When a 6-layer stack of WS2 in AbA BcB CaC AbA CaC AbA stacking (sites lettered from the bottom, anions in capitals) is calculated with rev-vdW-DF2 (remark: not checked against measurements), the valence band maximum with respect to the top-surface vacuum level is -5.387 eV and the vacuum-aligned CBM (top-side vacuum reference) is -4.361 eV.
When the reaction Ir(C2H4)2(acac)* → Ir(C2H4)2* + acac* on Ir(211) precovered with 1.6 acac per nm² (1.82 nm² cell, acac: acetylacetonate) is calculated with harmonic transition-state theory on optB88-vdW//rev-vdW-DF2 (remark: the same calculation in rev-vdW-DF2 missed its lab check on clean surfaces' barriers; the layer has a lower arrangement that the search missed; the layer rearranges into a higher form than its reference, and a lower one may exist; the search may have missed a lower arrangement of the layer; DFT didn't follow the whole path; may be too fast, as any rise to the separated fragments isn't counted), the log10(k_f/s⁻¹) at 200 °C is 7.4, the log10(k_f/s⁻¹) at 300 °C is 8.0, the log10(k_f/s⁻¹) at 400 °C is 8.5 and the log10 γ (reaction probability per gas-phase collision with the surface, no blocking by the layer, 300 °C) is 0.0.
When a surface Rh atom (bonded to 9 Rh, and to I of the adsorbate; level with the adsorbate-free surface's top heavy atom; one of 7 alike) beside reacted TiI4 (split into I3Ti (on Rh) and I (on Rh)) on bare Rh(111) (coverage 1.01 per nm²) is calculated with r2SCAN on r2SCAN+rVV10 geometries (remark: other products may be lower), the Rh Bader charge (ground state) is -0.03 e, the final-state Bader charge of Rh, including the core-hole charge is -0.14 e and the full span of initial-state Rh 3d5/2 XPS shifts within the set of like atoms (highest − lowest) is 0.13 eV.
We ran LAK ΔSCF on r2SCAN geometries on a Ga atom (neighbours O at 1.84, 1.89 and 1.90 Å; H at 1.55 Å; nearest metal Ga at 2.90 Å; 1.55 Å from the defect) at an O vacancy holding one H (charge +1; as H on metal; the missing O was bonded to 3 Ga; nearest metals Ga at 1.9 Å, Ga at 2.4 Å, Ga at 2.8 Å, Zn at 2.9 Å and Zn at 3.4 Å) in amorphous ternary oxide containing gallium and zinc in a mole ratio of 1 to 1 (remark: not checked against measurements; a learned potential made the glass; without the cell's charged background, about 0.2 eV higher per unit of positive charge) and found that its ΔBE(Ga 2p) relative to the Ga mean in the defect-free film is -0.18 eV.
We ran r2SCAN+rVV10//rev-vdW-DF2 on the reaction HCOOH* → HCOO* + H* on Mo(321) precovered with 7.2 Cl per nm² (1.11 nm² cell) (remark: not checked against measurements; the layer rearranges into a higher form than its reference, and a lower one may exist) and found that its reaction energy at infinite separation of the adsorbed species is -0.79 eV.
When gaseous BrF (name: bromine monofluoride) is calculated with binary-encounter-Bethe (BEB) theory on G0W0 levels//ωB97X-D3(BJ) (remark: not checked against measurements), the electron energy at the ionization cross section maximum is 82 eV.
We ran HSE06 (partly with r2SCAN force constants) + T-matrix and Boltzmann transport on a titanium substitutional on aluminum (TiAl) in AlN (neutral, 1 unpaired electron, 1e20 defects/cm³, averaged over directions) (remark: the same calculation in r2SCAN missed its lab check; leaves out scattering by the defect's spin or reorientation) and found that its phonon thermal conductivity at 300 K with defect-induced force-constant changes but no mass difference is 188 W/m-K.
When the second intermediate in the aqueous cleavage of the Ge-Ge bond of Ge(OH)3-GeH3 (a cluster model of germanium) by NH2O⁻ (3 further explicit waters, etchant at 1 mol/L, associative path; at this point: with the bond broken and a new group on the center) is calculated with ωB97M-V/SMD//B3LYP-D4, the IAO net charge q(Ge) of the central atom is 1.76 e and the IAO-derived partial atomic charge on the Ge being displaced is -0.38 e.
We ran rev-vdW-DF2 on the sublimation 1/3 Al3(C5Me5)3H6(s) → AlC10H17(g) (molecular crystal, space group Pna21, 4 formula units per primitive cell) (remark: this method missed its lab check on differences between like compounds; this functional's sublimation energies depend on the pseudopotentials) and found that its electronic sublimation energy (no vibrational corrections) is 123.1 kJ mol⁻¹ and its subl. enthalpy (298 K, ΔE_static − 2RT approximation) is 118.2 kJ mol⁻¹.
We ran ωB97M-V/SMD//B3LYP-D4 on the aqueous cleavage of the Si-F bond of SiH3-F by water (helped by HF) (3 further explicit waters, etchant at 1 mol/L, associative path) (remark: this method missed its lab check) and found that its electronic energy of the post-reaction complex with respect to the separated reactants is -5.8 kJ mol⁻¹.
When a lone antimony adatom on monolayer MoSe2 (unreacted with the surface) is calculated with HSE06+D3(BJ)//r2SCAN+rVV10 (remark: the same calculation in r2SCAN+rVV10 missed its lab check), the single-atom adsorption strength relative to the gas-phase atom (higher = more strongly bound) is 0.49 eV.
When an unsaturated bond on Ge coordinated by three O atoms close to where nitrided GeO2 meets the Ge(001) surface (5.1 Å into the amorphous GeO2 from interface 1, total charge 0, reaction: Ge• + H2O → Ge-OH + H) is calculated with r2SCAN + transition-state theory with a kT/h prefactor (remark: one path at one site in one model; the released atom ends up bonded, not free; not checked against measurements), the decadic logarithm of the forward rate constant in 1/s, corrected for zero-point energy, at 125 °C is -4.9, the decadic logarithm of the forward rate constant in 1/s, corrected for zero-point energy, at 400 °C is 2.6, the base-10 logarithm of the reverse rate constant (s⁻¹) including zero-point energy at 125 °C is -5.2 and the base-10 logarithm of the reverse rate constant (s⁻¹) including zero-point energy at 400 °C is 2.4.